When orthorhombic CdBeO₂ (Pna2₁) is calculated with r2SCAN, the εs is 10.2.
When trigonal CaMg₂SbAs (P3m1) is calculated with r2SCAN and r2SCAN+rVV10, the εs is 14.5.
When ZnAl2S4 (I-42m) is calculated with r2SCAN, the εs is 7.5.
We ran r2SCAN on Li3Sr2NbN4 (Pnnm) and found that its εs is 16.5.
When monoclinic (VO)₂F₄·3H₂O (C2/c) is calculated with r2SCAN+U+rVV10 and HSE06, the εs is 5.7.
When ZnMoO4 (P-1) is measured, the static permittivity is 8.67 (ceramic, microwave frequency). When monoclinic ZnMoO₄ (P2₁/c) is calculated with r2SCAN, the εs is 8.8.
We ran r2SCAN+U and HSE06 on kotoite-type Co₃(BO₃)₂ and found that its εs is 8.5.
We ran r2SCAN and r2SCAN+rVV10 on rhombohedral YInTeSe (R3m) and found that its εs is 24.6.
We ran r2SCAN and r2SCAN+rVV10 on orthorhombic Ba₂YScS₅ (Cmc2₁) and found that its εs is 14.5.
We ran r2SCAN on orthorhombic K₂Zn₂Be₂Si₃O₁₁ (Imma) and found that its εs is 7.0.
When AlSe (P63/mmc) is calculated with r2SCAN and r2SCAN+rVV10, the εs is 7.6.
When tetragonal ordered Ba₀.₅Sr₀.₅AgSeF (P4mm) is calculated with r2SCAN, the εs is 14.6.
When tetragonal AgCu₂VSe₄ (P-42m) is calculated with r2SCAN, the εs is 7.6.
Experimentally, PbZrO3 (Pbam) has a static permittivity of 200 (ceramic, at 1 MHz). When rhombohedral PbZrO₃ (R-3) is calculated with r2SCAN and r2SCAN+rVV10, the εs is 18.1.
When ZnGaAlTe4 (I-4) is calculated with r2SCAN and r2SCAN+rVV10, the εs is 10.6.
We ran r2SCAN on beta-Li₅AlO₄ and found that its εs is 7.0.
We ran r2SCAN on tetragonal CuInSiS₄ (I-4) and found that its εs is 9.0.
When LiGaGe-type LiZnSb is calculated with r2SCAN, the εs is 26.1.
We ran r2SCAN and r2SCAN+rVV10 on orthorhombic SrSnOTe (Pnma) and found that its εs is 26.7.
We ran r2SCAN+U and HSE06 on MgInTiS4 (Imma) and found that its εs is 12.3.
When monoclinic Sr₃Al₂N₄ (C2/c) is calculated with r2SCAN, the εs is 17.3.
When orthorhombic Na₂Ga₂GeSe₆ (Fdd2) is calculated with r2SCAN and r2SCAN+rVV10, the εs is 9.1.
We ran r2SCAN on tetragonal BeZnSi₂P₄ (I-4) and found that its εs is 10.6.
We ran r2SCAN on trigonal Th₂N₂Se (P-3m1) and found that its εs is 21.5.